Simulation summary

| Crystal | Space group | Case | Functional | Remark | Result |
|---|---|---|---|---|---|
| a shorted capacitor of polar (Pca21) Hf0.5Zr0.5O2 (001) between N-ended TiN(111) electrodes | - | 8 cation planes thick, ordered alloy, rock-salt TiN strained to fit the film, abrupt single-domain model, polarization counted from cubic fluorite, with 1/2 O added for each outermost cation at its top interface | TASK on r2SCAN+rVV10 geometries | not checked against measurements; an electrode reconstructed; such voltages were far off in lab checks, mostly with the wrong sign | built-in potential difference at zero D field (electron SBH, top minus bottom) -0.36 V |
| orthorhombic (Pca2_1) ZrO$_2$(001) ferroelectric capacitor with Mo(110) electrodes at zero bias | - | 8 cation planes thick, bcc Mo strained to fit the film, abrupt single-domain model, polarization counted from cubic fluorite, with 1/2 F added for each outermost cation at its top interface, polarized away from the top interface, at the interface that the polarization points away from | r2SCAN+rVV10 | not checked against measurements | interlayer spacing between the last cation layer of the film and the first electrode layer 3.01 angstrom; corrugation of the electrode plane nearest the film 0.41 angstrom; Bader charge per unit area of the electrode half nearer the interface 4.71 e/nm²; mean Bader charge q$_{Bader}$ of the film's outermost F -0.79 e; mean Bader charge q$_{Bader}$ of the film's outermost O -1.23 e; maximum vertical offset Δz of the film's F from its outermost cations (positive toward the electrode) 1.33 angstrom |
| stibnite Sb2S3 | Pnma | Na on Sb's site, on the 4c site with 6 S neighbours at a mean 2.84 Å | r2SCAN+rVV10 | - | sodium Bader net charge at a total defect charge of +2 0.85 e; sodium Bader net charge at a total defect charge of 0 0.87 e; sodium Bader net charge at a total defect charge of -2 0.86 e |
| zinc-blende SiC (3C, F-43m) with 6.25% Zn substitution on the C sublattice (3.0×10²¹ dopants/cm³) | - | periodic array of neutral dopants, at the undoped r2SCAN lattice, no spin-orbit coupling | LAK on r2SCAN geometries | not checked against measurements; the valence band edge is ill-defined | theoretical second-lowest minority-spin impurity band in the forbidden gap, mean energy relative to the valence band edge 2.03 eV; theoretical lower edge of the second-lowest minority-spin impurity band in the band gap relative to the VBM 1.71 eV; theoretical upper edge of the second-lowest minority-channel impurity band within the gap, above the valence-band edge 2.47 eV; filling of the second-lowest minority-spin impurity band in the gap 16 %; localization on Zn of the next-to-lowest minority-spin impurity band in the gap 29 %; weight of the second-lowest minority-spin in-gap impurity band on the atoms neighboring Zn 31 % |
| clean Ru(0001) | - | one impact of a neutral 25 eV Cl atom, incident along the normal, on a line that passes 0.77 Å from Ru at the top and 1.30 Å from Ru 2.0 Å below the top, slab at 0 K, depths below the host's highest atom, negative above it | r2SCAN molecular dynamics | one trajectory, not a mean | projectile's kinetic energy 0.7 fs into the simulation 26.89 eV; projectile's kinetic energy 5.9 fs into the simulation 27.97 eV; projectile's kinetic energy 11 fs into the simulation 28.37 eV; projectile's kinetic energy 16.3 fs into the simulation 20.52 eV; projectile's kinetic energy 20.2 fs into the simulation 8.79 eV; projectile's kinetic energy 24.1 fs into the simulation 10.47 eV |
| bare bixbyite Y2O3(111) | - | reaction Y* + CF3COOH(g) → Y(CF3COO)* + H* (on O) at a top Y atom (originally bonded to 5 O), 1.94 nm² cell | HSE06-D3(BJ)//r2SCAN+rVV10 | not checked against measurements; a state may be metastable | reaction energy of ligand uptake -3.06 eV |
| HfZrO4 | Pc | La on Zr's site next to Sr on Hf's site, polar orthorhombic phase, Hf and Zr in alternate (001) planes, charge 0, spin 1/2, about C1 symmetry, nucleus: Sr with 8 O at 2.31 to 3.11 Å, part of the defect, 5.73 Å from the atom with the most spin | DD-PBE0 on HSE06 geometries | the defect's images may have set the spin's place | ⁸⁷Sr quadrupolar coupling constant C$_Q$ -48.6 MHz; integrated spin magnetization in the atom's Voronoi volume 0.000 electrons |
| a-GaZnO (Ga:Zn = 1:2) | - | O atom (bonded to 1 Ga and 3 Zn; 3.36 Å from the defect) at interstitial H (charge -1; as a hydroxyl; nearest metals Ga at 2.5 Å, Zn at 2.6 Å, Zn at 2.7 Å, Zn at 2.8 Å and Ga at 2.8 Å) | LAK on r2SCAN geometries | such values missed their lab check; a learned potential made the glass; metals trap two of the electrons, and in HSE06 such forms are almost never as stable as charge +1 | C_Q (e²qQ/h) of ¹⁷O 3.05 MHz |
| reaction Ir(MeCp)(chd)(g) + 12 H2O(g) → Ir(s) + C6H6(g) + 6 CO2(g) + 33/2 H2(g) | - | chd: 1,3-cyclohexadiene | r2SCAN+rVV10//rev-vdW-DF2 | this method missed its lab check, putting depositions too far uphill | ZPE-uncorrected reaction energy (electronic energies only) 6.02 eV; reaction free energy ΔG(T = 200 °C, p$_i$ = 1 bar for each gas) -2.41 eV; reaction free energy ΔG(T = 300 °C, p$_i$ = 1 bar for each gas) -3.56 eV; reaction free energy ΔG(T = 400 °C, p$_i$ = 1 bar for each gas) -4.75 eV |
| pristine ($\bar{1}$11) facet of monoclinic-phase ZrO$_2$ | - | ordered monolayer of the thiol C12H23F3S (R-SH → RS* + H*, R = 12,12,12-trifluorododecyl, H* on a surface anion) | BEEF-vdW on rev-vdW-DF2 geometries | not checked against measurements; a small difference, which magnifies errors; at one density or more, protons moved, so the layer isn't quite the equation's product | energy change per molecule added on taking the packing density from 2.25 to 4.51 per nm² (negative if energy is released) -0.2 eV |
| anatase TiO$_2$(101) covered with 10.3 F per nm² | - | reaction Ti* + 4 F* + 4 HCOOH(g) → Ti vacancy + Ti(HCOO)4(g) + 4 HF(g) at a top Ti atom (originally bonded to 4 O and 2 F), 1.16 nm² cell | ωB97M-V//r2SCAN+rVV10 | r2SCAN+rVV10 missed its lab check on which materials etch | overall reaction energy per atom removed 5.21 eV |
| a shorted capacitor of polar (Pca21) HfO2 (001) between Mo(110) electrodes | - | 8 cation planes thick, bcc Mo strained to fit the film, abrupt single-domain model, polarization counted from cubic fluorite, with 1/2 O added and 1/2 H added for each outermost cation at its top interface | PBEsol on r2SCAN+rVV10 geometries | not checked against measurements | difference in electron barrier height averaged over both contacts (upward minus downward polarisation) -0.32 eV; energy difference between the two polarisation directions (upward minus downward) -0.04 J m⁻² |
| AlH(CH$_2$CHCH$_2$)* → Al(CH$_2$CHCH$_2$)* + H* on the Al-terminated NiAl(100) surface | - | - | optB88-vdW//rev-vdW-DF2 | the same calculation in rev-vdW-DF2 missed its lab check | activation energy from the adsorbed reactant 0.47 eV |
| monoclinic gallium oxide | - | Sb-for-Ga substitution, on the Ga site with 6 O neighbours at a mean 2.00 Å, net spin 0 μB at charge +2 and 1 μB at charge +1 | r2SCAN + one-dimensional multiphonon theory with HSE06 coupling | one charge is never the lowest (negative U); from an extrapolated curve; near or past the s-wave limit, so it only shows fast capture; such values missed their lab check badly, and real capture can be far faster | direct MPE electron capture cross section at 300 K (initial charge +2) 9.5e-14 cm² |
| zinc-blende Ge$_{0.5}$Si$_{0.5}$ | F$\bar{4}$3m | Cd-for-Si substitution, ordered model, charge -2 | r2SCAN meta-GGA | - | off-center displacement of Cd 0.00 angstrom |
| a-GaZnO (Ga:Zn = 1:5) | - | O atom (bonded to 1 Ga and 2 Zn; 3.01 Å from the defect) at interstitial H (charge -1; as a hydroxyl; nearest metals Zn at 2.5 Å, Zn at 2.5 Å, Zn at 3.3 Å, Zn at 3.4 Å and Zn at 3.6 Å) | r2SCAN meta-GGA | not checked against measurements; a learned potential made the glass; it may ionize in a larger cell; metals trap two of the electrons, and in HSE06 such forms are almost never as stable as charge +1; without the cell's charged background, about 0.2 eV higher per unit of positive charge; with the core hole its sign may differ | initial-state O 1s binding energy relative to the average for oxygen in the defect-free film -0.77 eV; initial-state O 1s core-level shift (CLS) from the same atom's binding energy in the pristine structure -0.26 eV |